Computed values

Crystal  Space group  System  Theory  Work function [eV]
SbTe  P-3m1  (0001) surface plane  vdW-DF3-opt2  4.81